Computed values

When the point defect Ag_Cu in cuprous oxide (Pn3̄m) is calculated with r2SCAN, the Q_Bader(Ag), q = 0 is 0.42 e.
When CH₂CHCHCH₂(ads) on Mo(110) is calculated with detailed balance with unit sticking on RPBE//rev-vdW-DF2 (remark: the same calculation in rev-vdW-DF2 missed its lab check on binding energies), the log₁₀ of the desorption rate coefficient in s⁻¹ at 200 °C is 1.9, the log₁₀ of the desorption rate coefficient in s⁻¹ at 300 °C is 4.8 and the log₁₀ of the desorption rate coefficient in s⁻¹ at 400 °C is 6.8.
When Cl on O's site next to a vacancy of O in alpha-Al2O3 (R-3c) (charge 0, spin 1/2, about C1 symmetry, nucleus: O with 4 Al at 1.82 to 2.04 Å, 3.31 Å from the atom with the most spin) is calculated with r2SCAN on HSE06 geometries, the eQV_zz/h at the ¹⁷O nucleus is 2.70 MHz and the spin-up minus spin-down electron count in the atom's Voronoi cell is 0.043 electrons.
We ran ωB97X-D3(BJ) on gaseous RhH(C2H4)2(acac)Cl (acac: acetylacetonate) and found that its net dipole moment is 5.26 D.
We ran r2SCAN+rVV10 on the reaction SiH3* + H* → SiH2* + H2(g) (elimination from an adsorbed fragment; the group's H leaves with the other site's H) at two bonded surface atoms (Ge-SiH3 and Ge-H) on otherwise H-terminated Ge(110) (1.36 nm² slab cell) (remark: not checked against measurements) and found that its ΔEr at the best site identified, products at infinite separation is 1.56 eV.
When the reaction PH3(g) → PH2* + H* (dissociative adsorption; PH2 goes to the Si atom and H to the Ge atom) at the two atoms of one dimer (bare Si and bare Ge) on otherwise H-terminated Si(001)-(2×1) (2.36 nm² slab cell) is calculated with transition-state theory on ωB97M-V//r2SCAN+rVV10 with a CCSD(T) cluster correction (remark: r2SCAN+rVV10 missed its lab check on barriers), the log10 of the rate constant in s⁻¹ from the adsorbed state at 800 °C is 8.8 and the log10 of the rate constant in s⁻¹ from the adsorbed state at 1000 °C is 9.4.
When wurtzite AlN with 50% Sc on the cation sublattice ((0001) film, biaxial strain ε = -3%, one Al₂₄Sc₂₄N₄₈ quasirandom cell, no domain walls) is calculated with r2SCAN (remark: not checked against measurements), the C11 is 298 GPa, the C12 is 163 GPa, the C13 is 139 GPa, the C33 is 202 GPa and the C44 is 84 GPa.
We ran ωB97M-V/SMD//B3LYP-D4 on the aqueous cleavage of the Si-Si bond of SiH(OSiH3)(SiH3)-SiH3 (a cluster model of silicon's native oxide) by F⁻ (microsolvated by 3 extra waters, 1 mol/L etchant, associative route, not the most favorable path found) (remark: this method missed its lab check; rough, as a constrained structure stands in for a saddle) and found that its Gibbs free energy barrier at 25 °C (largest rise from the reactants or any preceding minimum) is 67.6 kJ/mol.
When tetrakis(dimethylamido)hafnium adsorbed on a full inhibitor layer of butanethiol (bound by BuSH → C4H9* + S* + ½ H2; 2.7 per nm²), less one molecule per cell, on clean tungsten (110) surface (supercell area 1.48 nm², p_gas = 10 Pa) is calculated with transition-state theory on r2SCAN+rVV10 (remark: not checked against measurements; the inhibitors move aside, over an unknown barrier; with estimated vibrations), the log10 of the equilibrium fractional coverage by the intact molecule at 250 °C, ignoring reactions is -7.6.
We ran scalar-relativistic r2SCAN on an isolated system of one neutral chromium atom and one neutral arsenic atom (Cr → As (at rest), vs. E_lab, classical scattering on the repulsive part of V(r), lowest state found) (remark: not checked against measurements) and found that its −(1/N)(dE/dx)_n at E = 169 eV is 308 eV Å², its −(1/N)(dE/dx)_n at E = 508 eV is 565 eV Å², its −(1/N)(dE/dx)_n at E = 1694 eV is 958 eV Å² and its −(1/N)(dE/dx)_n at E = 5082 eV is 1450 eV Å².
When wurtzite-structure GaN containing 16.7 at.% calcium and 16.7 at.% zirconium relative to total cations (fully relaxed Ga₃₂Ca₈Zr₈N₄₈ supercell, one special quasi-random structure) is calculated with r2SCAN+rVV10, the average Born dynamical charge of Ga transverse to the c axis is 2.73 e, the Z*33(Ga), mean, with axis 3 along c is 2.81 e, the average Born dynamical charge of Ca transverse to the c axis is 2.19 e, the Z*33(Ca), mean, with axis 3 along c is 2.31 e, the average Born dynamical charge of Zr transverse to the c axis is 3.81 e and the Z*33(Zr), mean, with axis 3 along c is 4.11 e.
When CCHCHCHCCHCHC(ads) on I-precovered Rh(111) with an I areal density of 3.0 × 10^14 cm⁻² (simulation cell of 1.01 nm² in the surface plane) is calculated with rev-vdW-DF2, the nearest surface Rh distance from adsorbate C is 1.95 Å and the r_max(C–C), adsorbate-internal bonds is 1.49 Å.
We ran HSE06 on the point defect Si_Hf in zircon-type hafnium silicate (lowest-energy configuration for each charge state) (remark: not checked against measurements) and found that its variation in defect formation energy with Fermi level at the top of the valence band, charge state -2, isotropic volume change of -1.5% is 218 meV, its variation in defect formation energy with Fermi level at the top of the valence band, charge state -2, isotropic volume change of +1.5% is -240 meV, its change in defect formation energy at -2% biaxial strain in the (001) plane for charge state -2, with the Fermi level at the VBM is 304 meV, its change in defect formation energy at +2% biaxial strain in the (001) plane for charge state -2, with the Fermi level at the VBM is -429 meV, its ΔE_form (-1% strain, uniaxial stress ∥ [100], q = -2, EF at VBM, most stable orientation) is 72 meV and its ΔE_form (+1% strain, uniaxial stress ∥ [100], q = -2, EF at VBM, most stable orientation) is -102 meV.
We ran DD-PBE0 on HSE06 geometries on the (N_O + Hᵢ) complex in anatase (titanium dioxide) (charge +1, spin 1/2, about Cs symmetry, nucleus: H with 1 N at 1.03 Å, part of the defect, 1.03 Å from the atom with the most spin) (remark: this charge is never the stable one) and found that its ¹H Fermi contact coupling is -48.2 MHz, its axial component b of the ¹H hyperfine tensor (with A∥ = a + 2b) is 25.6 MHz and its spin-up minus spin-down electron count in the atom's Voronoi cell is 0.052 electrons.
We ran DD-RSH-CAM on the point defect Crᵢ in 4H-silicon carbide (P6₃mc) (remark: a lower state may be missing; a charge may not be stable; this method missed its lab check) and found that its lower end of the stable charge-state range is -1 e.
When an In atom (bonded to 6 O and 1 H; to 6 O without the defect; 2.16 Å from the defect) at interstitial H (charge -1; as H on metal; nearest metals In at 1.9 Å, In at 2.2 Å, In at 2.5 Å, In at 2.6 Å and Zn at 3.2 Å) in amorphous phase of In-Ga-Zn-O with 4:1:1 cation stoichiometry is calculated with r2SCAN (remark: not checked against measurements; a learned potential made the glass; usually not the lowest form at this charge; includes a lasting rearrangement of the glass; without the cell's charged background, about 0.2 eV higher per unit of positive charge; with the core hole its sign may differ), the initial-state indium 1s core-electron binding energy minus its mean value in the film without defects is 0.18 eV and the initial-state chemical shift of the In 1s XPS binding energy from the same atom's defect-free value is 0.31 eV.
When a •Si≡SiO2 dangling-bond center close to the interface between SiO₂ and (110)-oriented Si₀.₇₅Ge₀.₂₅ biaxially strained to Si (1.4 Å into the amorphous SiO2 from interface 1, total charge 0, reaction: Si-H + HF → Si-F + H2) is calculated with HSE06 (remark: one path at one site in one model; the products have a lower arrangement; not checked against measurements), the energy of the reaction end point, taking the isolated charge-neutral passivated site plus HF(g) as zero is -0.72 eV.
We ran LAK on r2SCAN geometries on a Zn atom (bonded to 5 O; 3.30 Å from the defect) at interstitial H (charge +1; as a hydroxyl; nearest metals Zn at 2.3 Å, In at 2.6 Å, In at 2.7 Å, In at 2.7 Å and Zn at 3.0 Å) in amorphous In-Ga-Zn oxide (In:Ga:Zn = 5:1:3) (remark: such values missed their lab check; a learned potential made the glass) and found that its zinc-67 quadrupolar coupling C_Q is 17.1 MHz.
When S bound to the Al vacancy in AlIr (Pm3̄m) (S adjacent to 6 Ir and 2 Al, including the cost of creating the vacancy, H₂S as S source with H₂ as by-product, elemental reservoir for the removed Al) is calculated with r2SCAN+rVV10 on rescaled r2SCAN geometries (remark: not checked against measurements; the real crystal is probably full of vacancies, unlike this ideal one), the heat of solution without zero-point correction is 5.05 eV and the energy of dissolution (r2SCAN ZPVE included) is 4.96 eV.
We ran r2SCAN on the (415̄2) twin boundary in WC-type TaN (remark: not checked against measurements) and found that its bulk W_sep on the GB planes is 6.60 J m-2.
We ran CCSD(T)//ωB97X-D3(BJ) on the gas-phase dissociative ionization e⁻ + TiCl(NH2)3 → Ti(NH2)3 + Cl⁺ + 2 e⁻ (remark: not checked against measurements; some of this molecule's thresholds have a large triples correction) and found that its thermochemical threshold at 0 K is 17.53 eV.
We ran r2SCAN ΔSCF on a Ga atom (with a share of the trapped electrons; neighbours O at 1.92, 1.96 and 1.97 Å; nearest metal Zn at 2.46 Å; 2.87 Å from the defect) at an O vacancy holding one H (charge -1; as H on metal; the missing O was bonded to 1 In, 2 Ga and 1 Zn; nearest metals Zn at 1.8 Å, Ga at 2.2 Å, Ga at 2.4 Å, In at 2.5 Å and Ga at 2.9 Å) in amorphous InGaZnO4 (remark: not checked against measurements; a learned potential made the glass; it may ionize in a larger cell; metals trap two of the electrons, and in HSE06 such forms are almost never as stable as charge +1; includes a lasting rearrangement of the glass; without the cell's charged background, about 0.2 eV higher per unit of positive charge) and found that its Ga 2p XPS binding energy shift vs. the mean over Ga atoms in the defect-free film is -0.29 eV.
We ran PBEsol on r2SCAN geometries on fluorine interstitial at the I2 intrinsic stacking fault on the (0001) plane in ruthenium (P6₃/mmc) (remark: not checked against measurements) and found that its ΔE_seg, most favourable site in the fault, negative values favouring segregation is -1.683 eV.
When Ti on Hf's site next to a vacancy of O in monoclinic HfO2 (P21/c) (charge -2, spin 1, on the O site with 4 Hf at a mean 2.20 Å, about C1 symmetry, nucleus: Hf with 7 O at 2.04 to 2.27 Å, 3.37 Å from the atom with the most spin) is calculated with r2SCAN on HSE06 geometries (remark: hardly checked against measurements for such a metal; the isotropic part lacks core polarization), the ¹⁷⁷Hf isotropic hyperfine parameter a_iso is 3.09 MHz and the axial part (A∥ − A_iso)/2 of the ¹⁷⁷Hf hyperfine tensor is -0.18 MHz.